| Crystal | Space group | Functional | Result |
|---|---|---|---|
| C₂₀H₁₂F₄N₂ | P2₁/c | r²SCAN with spin–orbit coupling | valence-band spin splitting 0.00 meV; spin-splitting coefficient αVB 0.00 eV Å; SOC-induced conduction-band spin splitting 0.00 meV; conduction-band spin-splitting coefficient α 0.00 eV Å |
| La1 Rh2 Sb2 Ta1 | Pmn2₁ | r²SCAN with spin–orbit coupling | valence-band spin splitting 0.00 meV; spin-splitting coefficient αVB 0.08 eV Å; SOC-induced conduction-band spin splitting 9 meV |
| F4 Hg1 K2 | Fdd2 | r²SCAN with spin–orbit coupling | valence-band spin splitting 28 meV; SOC-induced conduction-band spin splitting 0.00 meV |
| Bi3 Br7 O1 | P3m1 | r²SCAN with spin–orbit coupling | valence-band spin splitting 9 meV; SOC-induced conduction-band spin splitting 130 meV; conduction-band spin-splitting coefficient α 0.98 eV Å |